First-principles data

crystal	space group	case	method	longest Zr–neighbour distance in the first coordination sphere [Å]	strain perpendicular to the (010) plane [%]
orthorhombic Pb₃ZrTi₂O₉	Pmm2, #25	under biaxial strain of -1.5% in the (010) plane	GGA-PBEsol	2.250	1.073